formula & space group & system & method & length of the most stretched Si–O bond at 27.5% tensile strain [Å] & length of the most stretched Si–O bond at 30% tensile strain [Å] & length of the most stretched Si–O bond at 32.5% tensile strain [Å] \\
\hline
trigonal silicon dioxide & P3121, trigonal & α-quartz structure, in tension along [2-1-10], other stresses relaxed & r²SCAN & 1.749 & 1.772 & 1.798 \\